{"formula": "rhombohedral InSbO3", "sg": "R-3", "xc": "r2SCAN+rVV10", "antimony 5p occupation number per atom": 1.6, "Sb 5p-band center vs. VBM (occupied states) [eV]": -3.06, "oxygen 2p occupation number per atom": 5.0, "O 2p-band center vs. VBM (occupied states) [eV]": -2.64}
{"formula": "monoclinic Bi2CoTiO6", "sg": "Pm", "xc": "r2SCAN+U", "titanium 3d occupation number per atom": 1.9, "Ti 3d-band center vs. VBM (occupied states) [eV]": -3.97, "oxygen 2p occupation number per atom": 5.0, "O 2p-band center vs. VBM (occupied states) [eV]": -3.37}
{"formula": "(H3O)I·2H2O", "sg": "Cc", "xc": "r2SCAN+rVV10", "oxygen 2p occupation number per atom": 5.0, "O 2p-band center vs. VBM (occupied states) [eV]": -6.01, "hydrogen 1s occupation number per atom": 0.4, "H 1s-band center vs. VBM (occupied states) [eV]": -8.65, "iodine 5p occupation number per atom": 5.6, "I 5p-band center vs. VBM (occupied states) [eV]": -0.81}
{"formula": "Li6Cr2O7", "sg": "P-1", "xc": "r2SCAN+U", "chromium 3d occupation number per atom": 4.0, "Cr 3d-band center vs. VBM (occupied states) [eV]": -3.24, "oxygen 2p occupation number per atom": 5.1, "O 2p-band center vs. VBM (occupied states) [eV]": -2.99}
{"formula": "tetragonal Li4Tl3Pb", "sg": "I4/mmm", "xc": "DFT (r2SCAN)", "lead 6p occupation number per atom": 3.0, "occupied Pb 6p band center relative to the Fermi level [eV]": -2.02}
{"formula": "rhombohedral MgIn12Ga6", "sg": "R-3", "xc": "DFT (r2SCAN)", "gallium 4p occupation number per atom": 2.0, "occupied Ga 4p band center relative to the Fermi level [eV]": -3.58}
{"formula": "orthorhombic CoNi3Ir2", "sg": "Fddd", "xc": "DFT (r2SCAN)", "cobalt 3d occupation number per atom": 7.7, "occupied Co 3d band center relative to the Fermi level [eV]": -2.80, "nickel 3d occupation number per atom": 8.7, "occupied Ni 3d band center relative to the Fermi level [eV]": -2.28, "iridium 5d occupation number per atom": 8.0, "occupied Ir 5d band center relative to the Fermi level [eV]": -3.64}
{"formula": "hexagonal YAuGa", "sg": "P6_3/mmc", "xc": "DFT (r2SCAN)", "gallium 4p occupation number per atom": 2.6, "occupied Ga 4p band center relative to the Fermi level [eV]": -2.62}